{"compound": "aqueous cleavage of the Ge-S bond of Ge(OH)3-SGeH3 (a cluster model of sulfur-passivated germanium) by HF2⁻", "system": "3 extra explicit H2O, [etchant] = 1 M, associative pathway", "method": "ωB97M-V/SMD//B3LYP-D4", "remark": "this method missed its lab check", "gas-phase electronic part of the Gibbs energy barrier at 25 °C [kJ/mol]": -116.6, "continuum solvation part of the Gibbs energy barrier at 25 °C [kJ/mol]": 113.3, "zero-point part of the Gibbs energy barrier at 25 °C [kJ/mol]": 9.0, "thermal enthalpy part of the Gibbs energy barrier at 25 °C [kJ/mol]": -2.7, "entropic (-TΔS) part of the Gibbs energy barrier at 25 °C [kJ/mol]": 59.4}
{"compound": "the aqueous oxidation of the Si-Sn bond of SiF3-SnH3 (a cluster model of SiGeSn) by H2O2", "system": "3 further explicit waters, etchant at 1 mol/L, multistep oxidation", "method": "ωB97M-V/SMD//B3LYP-D4", "remark": "this method missed its lab check", "gas-phase electronic part of the Gibbs energy barrier at 25 °C [kJ/mol]": 7.4, "continuum solvation part of the Gibbs energy barrier at 25 °C [kJ/mol]": 4.2, "zero-point part of the Gibbs energy barrier at 25 °C [kJ/mol]": 4.0, "thermal enthalpy part of the Gibbs energy barrier at 25 °C [kJ/mol]": -2.6, "entropic (-TΔS) part of the Gibbs energy barrier at 25 °C [kJ/mol]": 59.0}
{"compound": "Si-O bond-breaking step for hydrogen silsesquioxane (cluster model SiH(OSiH3)2-OSiH3) reacting with HF in water", "system": "3 extra explicit H2O, [etchant] = 1 M, associative pathway", "method": "ωB97M-V/SMD//B3LYP-D4", "remark": "this method missed its lab check", "gas-phase electronic part of the Gibbs energy barrier at 25 °C [kJ/mol]": 13.3, "continuum solvation part of the Gibbs energy barrier at 25 °C [kJ/mol]": -20.1, "zero-point part of the Gibbs energy barrier at 25 °C [kJ/mol]": 7.3, "thermal enthalpy part of the Gibbs energy barrier at 25 °C [kJ/mol]": -2.9, "entropic (-TΔS) part of the Gibbs energy barrier at 25 °C [kJ/mol]": 62.4}
{"compound": "H3PO4 attack on a GeF3-OGe(OH)3 cluster representing GeO2 with Ge–O bond rupture in aqueous medium", "system": "3 extra explicit H2O, [etchant] = 1 M, associative pathway", "method": "ωB97M-V/SMD//B3LYP-D4", "remark": "this method missed its lab check", "gas-phase electronic part of the Gibbs energy barrier at 25 °C [kJ/mol]": 14.3, "continuum solvation part of the Gibbs energy barrier at 25 °C [kJ/mol]": 35.1, "zero-point part of the Gibbs energy barrier at 25 °C [kJ/mol]": -1.7, "thermal enthalpy part of the Gibbs energy barrier at 25 °C [kJ/mol]": -1.7, "entropic (-TΔS) part of the Gibbs energy barrier at 25 °C [kJ/mol]": 2.7}
{"compound": "the aqueous oxidation of the Si-Si bond of SiH2(OH)-Si(SiH3)2GeH3 (a cluster model of SiGe) by peracetic acid", "system": "3 further explicit waters, etchant at 1 mol/L, multistep oxidation", "method": "ωB97M-V/SMD//B3LYP-D4", "remark": "this method missed its lab check", "gas-phase electronic part of the Gibbs energy barrier at 25 °C [kJ/mol]": 2.5, "continuum solvation part of the Gibbs energy barrier at 25 °C [kJ/mol]": 5.8, "zero-point part of the Gibbs energy barrier at 25 °C [kJ/mol]": 8.5, "thermal enthalpy part of the Gibbs energy barrier at 25 °C [kJ/mol]": -4.7, "entropic (-TΔS) part of the Gibbs energy barrier at 25 °C [kJ/mol]": 67.3}
{"compound": "Si–O bond-breaking reaction of SiH2(SiH3)-OH (a cluster representing silicon) with HF in water", "system": "3 extra explicit H2O, [etchant] = 1 M, associative pathway", "method": "ωB97M-V/SMD//B3LYP-D4", "remark": "this method missed its lab check", "gas-phase electronic part of the Gibbs energy barrier at 25 °C [kJ/mol]": 50.4, "continuum solvation part of the Gibbs energy barrier at 25 °C [kJ/mol]": -51.1, "zero-point part of the Gibbs energy barrier at 25 °C [kJ/mol]": 9.6, "thermal enthalpy part of the Gibbs energy barrier at 25 °C [kJ/mol]": -1.4, "entropic (-TΔS) part of the Gibbs energy barrier at 25 °C [kJ/mol]": 49.9}
{"compound": "wet chemical oxidation of the Si-Si bond of Si(OH)3-SiH3 (Si cluster model) with aqueous H2O2", "system": "stepwise oxidative pathway, 1 M etchant, 2 added explicit waters", "method": "ωB97M-V/SMD//B3LYP-D4", "remark": "this method missed its lab check", "gas-phase electronic part of the Gibbs energy barrier at 25 °C [kJ/mol]": 28.7, "continuum solvation part of the Gibbs energy barrier at 25 °C [kJ/mol]": 11.7, "zero-point part of the Gibbs energy barrier at 25 °C [kJ/mol]": 2.5, "thermal enthalpy part of the Gibbs energy barrier at 25 °C [kJ/mol]": -2.3, "entropic (-TΔS) part of the Gibbs energy barrier at 25 °C [kJ/mol]": 54.4}
{"compound": "the aqueous cleavage of the In-P bond of In(OH)2(H2O)-PH2 (a cluster model of InP) by water (helped by NH3)", "system": "3 further explicit waters, etchant at 1 mol/L, hydrolysis", "method": "ωB97M-V/SMD//B3LYP-D4", "remark": "this method missed its lab check; the metal has fewer neighbors than in many solids, so may react far more easily than its film; the metal may hold too few waters; ωB97M-V's barriers on metals are below measured ones", "gas-phase electronic part of the Gibbs energy barrier at 25 °C [kJ/mol]": 115.3, "continuum solvation part of the Gibbs energy barrier at 25 °C [kJ/mol]": 9.8, "zero-point part of the Gibbs energy barrier at 25 °C [kJ/mol]": -19.4, "thermal enthalpy part of the Gibbs energy barrier at 25 °C [kJ/mol]": -0.1, "entropic (-TΔS) part of the Gibbs energy barrier at 25 °C [kJ/mol]": 1.6}
{"compound": "HF2⁻ attack on cluster-modeled low-k organosilicate (SiF3-CH3) in water with Si-C bond rupture", "system": "4 extra explicit H2O, [etchant] = 1 M, associative pathway", "method": "ωB97M-V/SMD//B3LYP-D4", "remark": "this method missed its lab check", "gas-phase electronic part of the Gibbs energy barrier at 25 °C [kJ/mol]": 69.5, "continuum solvation part of the Gibbs energy barrier at 25 °C [kJ/mol]": -23.1, "zero-point part of the Gibbs energy barrier at 25 °C [kJ/mol]": 4.7, "thermal enthalpy part of the Gibbs energy barrier at 25 °C [kJ/mol]": -2.5, "entropic (-TΔS) part of the Gibbs energy barrier at 25 °C [kJ/mol]": 59.1}
{"compound": "the aqueous cleavage of the Si-O bond of Si(OSiH3)2(OH)-OSiH3 (a cluster model of SiO2) by OH⁻", "system": "3 further explicit waters, etchant at 1 mol/L, associative path", "method": "ωB97M-V/SMD//B3LYP-D4", "remark": "this method missed its lab check", "gas-phase electronic part of the Gibbs energy barrier at 25 °C [kJ/mol]": 42.7, "continuum solvation part of the Gibbs energy barrier at 25 °C [kJ/mol]": 15.6, "zero-point part of the Gibbs energy barrier at 25 °C [kJ/mol]": -0.4, "thermal enthalpy part of the Gibbs energy barrier at 25 °C [kJ/mol]": -8.8, "entropic (-TΔS) part of the Gibbs energy barrier at 25 °C [kJ/mol]": 22.7}
{"compound": "aqueous cleavage of the Si-O bond of Si(CH(CH3)2)(OH)2-OSiH3 (a cluster model of a low-k film or a silane's monolayer) by F⁻", "system": "3 extra explicit H2O, [etchant] = 1 M, associative pathway", "method": "ωB97M-V/SMD//B3LYP-D4", "remark": "this method missed its lab check", "gas-phase electronic part of the Gibbs energy barrier at 25 °C [kJ/mol]": -84.3, "continuum solvation part of the Gibbs energy barrier at 25 °C [kJ/mol]": 70.4, "zero-point part of the Gibbs energy barrier at 25 °C [kJ/mol]": 18.3, "thermal enthalpy part of the Gibbs energy barrier at 25 °C [kJ/mol]": -7.0, "entropic (-TΔS) part of the Gibbs energy barrier at 25 °C [kJ/mol]": 73.1}
{"compound": "H3PO4 attack on an Al(OH)2(H2O)-OAl(OH)2(H2O) cluster representing Al2O3 with Al–O bond rupture in aqueous medium", "system": "3 additional explicit waters, etchant concentration 1 mol/L, via initial coordination of the entering group to the metal", "method": "ωB97M-V/SMD//B3LYP-D4", "remark": "this method missed its lab check; the metal has fewer neighbors than in many solids, so may react far more easily than its film; the metal may hold too few waters; ωB97M-V's barriers on metals are below measured ones; forms with a further bridge, which can be much lower, were left out", "gas-phase electronic part of the Gibbs energy barrier at 25 °C [kJ/mol]": 89.8, "continuum solvation part of the Gibbs energy barrier at 25 °C [kJ/mol]": -32.8, "zero-point part of the Gibbs energy barrier at 25 °C [kJ/mol]": -6.3, "thermal enthalpy part of the Gibbs energy barrier at 25 °C [kJ/mol]": -1.5, "entropic (-TΔS) part of the Gibbs energy barrier at 25 °C [kJ/mol]": 2.4}